Computed values

When tetragonal zirconium oxide(100) surface (7.2 Å thick film) is calculated with PBE, the conduction band minimum below the vacuum level is 2.47 eV. In the lab, ZrO2 (phase not stated) shows an electron affinity of 2.5 eV.

We ran LDA on substitutional As on the O site (As_{O}) (1-fold site) in CSiO4 [I41md] (1-in-16 replacement) and found that its calculated width of the largest electronic gap close to EF is 2.068 eV and its calculated E_LUMO − E_HOMO is 0.000 eV.

We ran PBE on a neutral Be-site vacancy (V_{Be}) in Be4CuCd [F-43m] (supercell of 24 atoms) (remark: doubtful) and found that its DOS near EF (about ±0.4 eV) is 0.145 states/eV per atom.

When the (001) surface of orthorhombic PtSi [Pnma] (12.0 Å film) is calculated with r2SCAN, the workfunction is 4.81 eV. Experiment gives PtSi (Pnma) a work function of 5.4 eV (approximate mid-value of reported values).

When Ga2TeSe [R3m] is calculated with PET-MAD-S 1.6+D3(BJ) (machine-learned potential), the mean atomic volume is 27.2 Å³/atom.

We ran PW91 on substitutional Ag on the Zn site (Ag_{Zn}) (next to 3 S and 1 Te) in Zn6S4TeSe [R3] (1-in-12 replacement) and found that its calculated width of the largest electronic gap close to EF is 1.459 eV and its calculated E_LUMO − E_HOMO is 0.000 eV.

When TaMoCN(11-20) surface [P3m1] (8.7 Å thick film) is calculated with PBEsol, the surface energy is 2.88 J m-2.

We ran AM05 on S substituting for P (4-fold site) in InBP2 [R3m] (1 in 14) and found that its DOS near EF (about ±0.4 eV) is 0.195 states/eV per atom.

When Ni3Sn2Bi2 [C2/m] is calculated with PBEsol, the unit-cell parameter a is 12.48 Å, the unit-cell parameter b is 4.086 Å, the c lattice constant is 5.354 Å, the density is 10.39 g cm⁻³, the average nearest-neighbor distance is 2.611 Å and the interaxial angle β in the conventional cell is 103.2 degrees.

When a sheet of Pt4O4SeS3 [P3m1] (1 layer) is calculated with rVV10, the energy of cleavage is 0.84 J m-2.

When Cs2RbTaO8 [I-42m] is calculated with LDA, the Debye temperature from elastic constants is 201.5 K.

We ran LDA on Al2CTe(11-20) surface [R3m] (7.2 Å thick film) (remark: doubtful: it includes the strain energy of another functional's geometry) and found that its surface energy is 0.73 J m-2.

We ran PBE+rVV10L on TiAl2N3 [Pmmn] and found that its calculated band-gap energy is 0.00 eV.

When substitutional Cu on the Ag site (Cu_{Ag}) in Li2AgIn [F-43m] (1-in-8 replacement) is calculated with r2SCAN, the DOS near EF (about ±0.4 eV) is 0.323 states/eV per atom.

We ran PW91 on the (010) surface of AlBN2 [Pmc21] (20.1 Å film) and found that its conduction band minimum below the vacuum level is 3.21 eV.

When 2H-tin(IV) sulfide is calculated with r2SCAN+D3(BJ) (remark: doubtful: it includes the strain energy of another functional's geometry), the E_f is -0.60 eV/atom. As measured, it has a formation enthalpy of -153.6 kJ/mol (298 K).

We ran r2SCAN on Pt2Mo-type VNi2(010) surface (8.8 Å thick film) and found that its DOS near EF (about ±0.2 eV) is 1.179 states/eV per atom.

When TaNbP2(010) surface [Cm] (8.3 Å thick film) is calculated with r2SCAN, the workfunction is 4.75 eV.

When MnPdAs [P31m] is calculated with PBE, the unit-cell parameter a is 6.662 Å and the c lattice constant is 3.753 Å.

When a neutral Al antisite on the Ga site (Al_{Ga}) in GaAlInN3 [P3m1] (supercell of 24 atoms) is calculated with HSE06@PBE, the calculated width of the largest electronic gap close to EF is 2.572 eV and the calculated E_LUMO − E_HOMO is 2.572 eV.

We ran LDA on Ni3Sn2Sb2 [C2/m] (remark: without LO-TO splitting) and found that its highest-frequency Γ mode without LO–TO splitting is 243 cm⁻¹.

We ran PBEsol on BaBi2Cl8 [C2/m] and found that its E_f is -1.43 eV/atom.

When a nanosheet of Mo2TeSSe2 is calculated with r2SCAN, the average nearest-neighbor distance is 2.499 Å, the vertical distance between the top and bottom atoms is 3.857 Å, the unit-cell parameter a is 6.654 Å, the unit-cell parameter b is 11.55 Å, the average distance d_avg from S to the 3 nearest atoms is 2.404 Å and the average distance d_avg from Te to the 3 nearest atoms is 2.722 Å.

When YLuSi2O7 [C2] is calculated with r2SCAN, the average distance d_avg from Si to the 4 nearest atoms is 1.631 Å.